Calculated properties

According to DD-RSH-CAM, VBO₄ in I-4, no. 82 has a theoretical bandgap difference (lowest direct − fundamental, DD-RSH-CAM) of 0.00 eV.
As measured, WO3 (P21/c) has an electronic permittivity of 5 (300 K). At the r²SCAN level, triclinic WO3 in P-1 shows a high-frequency dielectric constant of 5.30, a minimum optical phonon frequency at q = 0 of 47 cm^-1, a highest optical phonon frequency for q → 0 including the nonanalytic term of 1075 cm^-1 and a mean wavenumber of the polar vibrational modes of 153 cm^-1.
According to r2SCAN, for the best-conducting or the mean polarisation, CuAl₄ in I4/mmm, no. 139 has an energy of the lowest-lying plasmon mode for the most conducting or the mean polarization of 16.34 eV.
At the r2SCAN+rVV10 level, Cs₂BiSb in P2₁2₁2₁, no. 19 shows a calculated density of 5.17 g cm⁻³, an energy above the lowest-energy combination of other phases of 1 meV atom⁻¹ and an atomization energy per atom of 2.30 eV/atom.
According to r²SCAN, Na₂TaH₆ in P-62m, no. 189 has an unscreened plasma frequency ωp from the r²SCAN functional of 3.03 eV, a ρ(300 K) for 8 nm × 8 nm wire from r2SCAN of 62.6 μΩ cm, an electrical resistivity due to phonon scattering at 77 K, calculated with Ziman's formula and the r2SCAN functional of 9.33 μΩ cm, a r2SCAN Drude scattering time τ at 300 K of 8.1 fs, a temperature coefficient of the phonon-limited resistivity at 300 K in r2SCAN of 0.451 % per K and a resistivity ratio of the least conductive to the most conductive direction at the r2SCAN level of 1.68.
At the r2SCAN+rVV10 level, Ti₂O₃(TeO₃) in P1, no. 1 shows an E_f of -2.60 eV/atom.
At the HSE level, MgSi10N14 in P21/m shows a theoretical energy gap of 3.68 eV.
According to r²SCAN, the (001) surface of Zr4N3 in P4/mmm has an E_surf of 1.53 J/m2.
At the HSE level, HfW₂O₈ in P-3m1, no. 164 shows an average effective mass of holes parallel to the layers from HSE06 of 4.28 m_e.
At the r²SCAN level, SrAs2O6 in P-31m shows an incompressibility of 126 GPa.
According to r²SCAN, CaGdTiTaO7 in Imma has a largest atom-resolved magnetic moment of 6.82 μ_B and a ferromagnetic stabilization energy relative to the lowest competing magnetic order of -2 meV per magnetic atom.
According to r²SCAN, BeB₂CN₄ in Pmn2₁, no. 31 has an energy above the lowest-energy combination of other phases of 101 meV atom⁻¹.
According to HSE, CaCu₂Sn₂Te₄ in I-4m2, no. 119 has a theoretical minimum direct energy gap of 0.28 eV.
At the r2SCAN+U level, the (100) surface of NiCr2O7 in I41/a shows an E_surf of 0.16 J/m2.
At the r2SCAN+rVV10 level, (NO₂)W₂F₁₃ in P-1, no. 2 shows a calculated density of 4.69 g cm⁻³, an energy above the lowest-energy combination of other phases of 30 meV atom⁻¹ and an atomization energy per atom of 4.50 eV/atom.
At the r2SCAN, from the elastic constants level, zircon-type YAsO₄ in I4₁/amd, no. 141 shows a polycrystalline P-wave velocity VP of 6.76 km s⁻¹, a polycrystalline transverse sound velocity of 3.52 km s⁻¹ and a ΘD (elastic) of 487 K.
According to r2SCAN+rVV10, Sb₃Te₂ in R-3m, no. 166 has a calculated density of 6.60 g cm⁻³, an energy above the lowest-energy combination of other phases of 36 meV atom⁻¹, an atomization energy per atom of 2.73 eV/atom and a total DOS at the Fermi energy of 0.54 per eV per atom.
At the r²SCAN level, MnCuSn₄ in P4/mcc, no. 124 shows an E_f of 0.10 eV/atom.
According to HSE, Li₂MgTiO₄ in Pc, no. 7 has a theoretical energy gap of 6.79 eV.
According to r²SCAN, TaMo(212) in P4/nmm, no. 129 has an E_surf of 3.20 J/m2.
At the phonons alone in r2SCAN, at 300 K level, ScNi₄As₂ in P4₂/mnm, no. 136 shows an electron mean free path λ at 300 K (r2SCAN) of 5.4 nm.
At the r2SCAN+rVV10 level, hexagonal Ag₂O in P-3m1, no. 164 (remark: the magnetic order is undecided) shows a magnetization M of 0.12 Bohr magnetons per atom.
At the r²SCAN level, RhCuSi(100) in Pnma, no. 62 shows an E_surf of 1.26 J/m2.
At the GGA-PBEsol level, half-Heusler ScPtSb in F-43m shows an incompressibility of 125 GPa.
According to r2SCAN+rVV10, TlGa₁₃Te₂₀ in R3, no. 146 has a cell volume per atom of 31.6 Å³/atom.
According to r²SCAN, Zr₂O(031) in Pnnm, no. 58 has a work function φ of 3.03 eV.
According to r2SCAN+U, MoReO₆ in Fm-3m, no. 225 has an E_f of -1.86 eV/atom.
At the r²SCAN level, CaBi₂O₄(10-1) in C2/c, no. 15 shows an E_surf of 0.28 J/m2.
According to r2SCAN, at 300 K with vibrations, Si₂C₅ in Pna2₁, no. 33 has a r2SCAN volume at 300 K including vibrational effects of 12.46 Å³/atom.
According to Boltzmann equation in PET-MAD, on a structure that the potential relaxed and DFT didn't, LiHfPt3AgBe12 in P3m1 (temperature: 300) has a mean lattice thermal conductivity κL at 300 K (BTE, machine learning potential) of 4.64 W/m-K, a κL along the highest-κL direction (BTE, MLIP, 300 K) of 5.28 W/m-K, a κL along the lowest-κ direction at 300 K (MLIP, BTE) of 3.36 W/m-K, a max/min LTC anisotropy at 300 K (MLIP-BTE) of 1.57, a κL,avg (300 K, isotopically pure, BTE, MLIP) of 4.67 W/m-K and an average phonon linewidth-to-frequency ratio at 300 K from the Boltzmann transport equation with a machine-learned interatomic potential of 1.49 %.
At the HSE level, NaLiCa4Sb2O2 in Pmm2 shows a theoretical energy gap of 1.56 eV.
At the r2SCAN+U level, YCuPt₂O₆ in Cmmm, no. 65 (remark: the magnetic order is undecided) shows a magnetization M of 0.00 Bohr magnetons per atom.